First-principles data

Compound  System  Method  Remark  BDE(0 K) [eV]
the gas-phase dissociation AlMe(dmae) → Al(dmae) + CH3  dmae: 2-dimethylaminoethoxo  PBE0-D3(BJ)//ωB97X-D3(BJ)  not checked against measurements  1.88
reaction Co(CO)₂(NO)(PH₃)(g) → Co(CO)(NO)(PH₃)(g) + CO(g)  -  PBE0-D3(BJ)//ωB97X-D3(BJ)  not checked against measurements  1.50